Relaxed structures from a DFT study of HfCp2Me2 adsorbed on Si(100)-(2×1), with one Cl on each dimer atom

They can include metastable forms and reference structures, such as a clean host or a free molecule. Learned potentials proposed many of the starting structures, and made any amorphous part.

A slab (C12Cl8H32HfSi56), relaxed in r2SCAN+rVV10 with the first 32 atoms held:
109
Lattice="10.8715 0 0 0 10.8715 0 0 0 32" pbc="T T F"
H 0.805 0.805 5.004
H 6.24 0.804 5
H 1.913 1.913 5.004
H 7.35 1.914 5
H 3.523 3.523 5.004
H 8.958 3.522 5
H 4.63 4.63 5.004
H 10.068 4.632 5
H 0.804 6.24 5
H 6.241 6.241 5.004
H 7.348 7.348 5.004
H 1.914 7.35 5
H 3.522 8.958 5
H 8.959 8.959 5.004
H 4.632 10.068 5
H 10.066 10.066 5.004
Si 0 0 5.927
Si 5.436 0 5.927
Si 2.718 2.718 5.927
Si 8.154 2.718 5.927
Si 0 5.436 5.927
Si 5.436 5.436 5.927
Si 2.718 8.154 5.927
Si 8.154 8.154 5.927
Si 4.077 1.359 7.286
Si 9.513 1.359 7.286
Si 1.359 4.077 7.286
Si 6.795 4.077 7.286
Si 4.077 6.795 7.286
Si 9.513 6.795 7.286
Si 1.359 9.513 7.286
Si 6.795 9.513 7.286
Si 8.133 0.022 8.645
Si 5.458 2.695 8.642
Si 10.85 2.74 8.643
Si 8.175 5.416 8.643
Si 2.696 5.458 8.644
Si 0.02 8.133 8.644
Si 5.415 8.176 8.644
Si 2.741 10.85 8.642
Si 1.362 1.359 9.92
Si 4.077 4.075 9.922
Si 6.795 6.796 9.926
Si 9.513 9.513 9.927
Si 6.795 1.361 10.079
Si 9.512 4.08 10.078
Si 1.357 6.796 10.078
Si 4.078 9.514 10.078
Si 0.009 -0.001 11.243
Si 2.716 2.718 11.245
Si 5.439 5.43 11.243
Si 8.152 8.156 11.253
Si 5.434 0.004 11.477
Si 8.154 2.722 11.475
Si 10.87 5.437 11.478
Si 2.716 8.156 11.473
Si 9.588 1.299 12.715
Si 4.008 1.427 12.727
Si 1.424 4.011 12.726
Si 6.731 4.144 12.734
Si 4.139 6.725 12.713
Si 9.445 6.86 12.734
Si 6.858 9.455 12.735
Si 1.299 9.581 12.733
Si 0.505 2.217 13.946
Si 4.93 3.223 13.941
Si 3.22 4.935 13.938
Si 5.929 7.647 13.925
Si 10.371 8.658 13.941
Si 8.671 10.378 13.927
Si 2.218 0.505 13.954
Si 7.646 5.944 13.953
Cl 2.728 0.02 15.888
Cl 8.223 0.053 15.865
Cl 0.002 2.723 15.876
Cl 5.404 2.714 15.878
Cl 2.715 5.431 15.871
Cl 8.118 5.48 15.901
Cl 5.367 8.126 15.854
Cl 10.846 8.165 15.882
H 5.88 10.507 17.266
H 7.673 8.556 17.399
C 5.624 10.764 18.281
C 7.937 8.4 18.432
H 6.569 1.891 18.548
H 9.89 9.451 18.61
C 5.966 1.091 18.948
H 9.058 1.095 19.035
H 4.43 9.004 18.958
C 9.115 8.855 19.066
H 6.226 7.2 19.211
C 4.855 9.973 19.173
C 7.172 7.687 19.39
C 8.742 0.811 20.046
Hf 7.174 10.079 20.113
C 5.422 1.036 20.249
C 9.076 8.432 20.412
C 4.731 10.684 20.387
H 8.377 1.723 20.53
H 9.644 0.49 20.577
C 7.882 7.704 20.611
H 5.545 1.782 21.019
H 9.811 8.658 21.169
H 4.221 10.341 21.274
H 7.558 7.264 21.542
C 6.965 10 22.344
H 6.648 0.1 22.736
H 6.236 9.264 22.7
H 7.922 9.746 22.811

A slab (C12Cl8H32HfSi56), relaxed in r2SCAN+rVV10 with the first 32 atoms held:
109
Lattice="10.8715 0 0 0 10.8715 0 0 0 32" pbc="T T F"
H 0.805 0.805 5.004
H 6.24 0.804 5
H 1.913 1.913 5.004
H 7.35 1.914 5
H 3.523 3.523 5.004
H 8.958 3.522 5
H 4.63 4.63 5.004
H 10.068 4.632 5
H 0.804 6.24 5
H 6.241 6.241 5.004
H 7.348 7.348 5.004
H 1.914 7.35 5
H 3.522 8.958 5
H 8.959 8.959 5.004
H 4.632 10.068 5
H 10.066 10.066 5.004
Si 0 0 5.927
Si 5.436 0 5.927
Si 2.718 2.718 5.927
Si 8.154 2.718 5.927
Si 0 5.436 5.927
Si 5.436 5.436 5.927
Si 2.718 8.154 5.927
Si 8.154 8.154 5.927
Si 4.077 1.359 7.286
Si 9.513 1.359 7.286
Si 1.359 4.077 7.286
Si 6.795 4.077 7.286
Si 4.077 6.795 7.286
Si 9.513 6.795 7.286
Si 1.359 9.513 7.286
Si 6.795 9.513 7.286
Si 8.133 0.022 8.643
Si 5.458 2.696 8.642
Si 10.85 2.739 8.643
Si 8.176 5.414 8.643
Si 2.696 5.459 8.641
Si 0.022 8.132 8.643
Si 5.414 8.175 8.643
Si 2.74 10.85 8.644
Si 1.359 1.359 9.925
Si 4.077 4.078 9.919
Si 6.794 6.795 9.923
Si 9.514 9.513 9.924
Si 6.796 1.358 10.076
Si 9.513 4.075 10.078
Si 1.36 6.796 10.076
Si 4.078 9.513 10.078
Si 2.718 2.724 11.242
Si 5.436 5.433 11.243
Si 8.15 8.156 11.244
Si 0.001 10.87 11.248
Si 5.438 0 11.474
Si 8.153 2.716 11.475
Si 0.002 5.435 11.472
Si 2.72 8.152 11.475
Si 9.576 1.291 12.727
Si 4.015 1.432 12.717
Si 1.427 4.016 12.727
Si 6.728 4.14 12.726
Si 4.143 6.725 12.723
Si 9.444 6.857 12.717
Si 6.86 9.448 12.731
Si 1.298 9.576 12.731
Si 2.218 0.515 13.927
Si 0.501 2.218 13.932
Si 4.933 3.221 13.946
Si 3.223 4.934 13.948
Si 7.65 5.937 13.937
Si 5.939 7.646 13.935
Si 10.364 8.652 13.928
Si 8.658 10.367 13.947
Cl 2.741 0.061 15.869
Cl 0.002 2.703 15.869
Cl 5.43 2.718 15.878
Cl 2.737 5.438 15.884
Cl 8.144 5.439 15.872
Cl 5.427 8.12 15.87
Cl 10.848 8.114 15.863
Cl 8.185 10.848 15.891
H 2.275 8.585 17.418
H 0.376 10.411 17.511
H 4.611 9.639 18.225
C 2.708 8.494 18.401
H 1.16 1.899 18.518
C 0.28 10.727 18.537
H 3.717 1.246 18.626
C 3.949 9.027 18.818
C 0.673 1.106 19.064
H 1.204 7.264 19.5
C 2.143 7.797 19.501
H 10.176 8.973 19.511
C 10.586 9.968 19.594
C 3.6 1.01 19.691
H 4.596 0.76 20.072
Hf 2.148 10.223 20.11
H 3.277 1.934 20.183
C 4.146 8.668 20.169
C 0.364 1.117 20.44
C 3.038 7.902 20.588
H 4.981 8.964 20.786
C 10.637 10.752 20.768
H 0.584 1.915 21.133
H 2.888 7.496 21.576
H 10.307 10.451 21.75
C 2.327 10.267 22.344
H 2.035 0.375 22.735
H 3.361 10.078 22.651
H 1.706 9.525 22.86
